Calculated properties

Compound  Case  Method  Remark  Result
OH-terminated α-cristobalite SiO2(101) with 4.9 single Si-OH groups per nm²  band of the antisymmetric C-H stretch of CH3 bonded to N (the higher in wavenumber of 2 such; 5 modes per cell) at the reacting site after the step O-H* + Mo(NMe2)4 → O-Mo(NMe2)3* + HNMe2, 1.6 nm² cell  r2SCAN+rVV10  not checked against measurements; the product may have lower forms  infrared intensity (per cell, field normal to the surface) 5.6 km/mol
amorphous InGaZnO4 with 6.9 OH per nm²  band of the symmetric Si-Cl stretch of Cl bonded to Si (mixed with the Si-Si stretch of Si bonded to three Cl and Si; the highest in wavenumber of 3 such; one mode per cell) at the reacting site before the step O-Si(SiCl3)Cl2* + H2O → O-Si(SiCl3)Cl(OH)* + HCl (earlier: Si2Cl6 binds at O-H and loses Cl as HCl; SiCl3 = trichlorosilyl), 1.2 nm² cell  GGA-PBEsol  not checked against measurements; one small patch, and a learned potential made the glass; rough, from few k-points  infrared intensity (per cell, summed over both in-plane directions) 66 km/mol
Cl-covered Si(001)-2×1  band of the antisymmetric deformation of GeH3 bonded to Ge (2 modes per cell) at the reacting site after the step GeH4(g) + Cl* → GeH3* + HCl(g) (at a surface Ge atom next to Si), 2.4 nm² cell  r2SCAN+rVV10  not checked against measurements; the product may have lower forms  infrared intensity (per cell, field normal to the surface) 0.3 km/mol
β-Si3N4(0001) surface terminated with 6.0 NH2 and 6.0 NH per nm²  band of the symmetric N-H stretch of weakly hydrogen-bonded NH2 bonded to Si (5 modes per cell) at the reacting site before the step N-MoF5* + NH3 → N-MoF4(NH2)* + HF (earlier: MoF6 binds at N-H and loses F as HF; one surface proton had also moved), 1.5 nm² cell  GGA-PBEsol  not checked against measurements; rough, from few k-points  infrared intensity (per cell, summed over both in-plane directions) 460 km/mol